| formula | symmetry | case | theory | remark | result |
|---|---|---|---|---|---|
| AgCuS | #62 | (100) surface plane, 15.9 Å thick film | LDA | doubtful: it includes the strain energy of another functional's geometry | γ_surf 0.76 J/m^2 |
| TaP | #109 | neutral P self-interstitial, supercell size: 36 atoms | r²SCAN | - | max. displacement of host atoms 0.327 Å |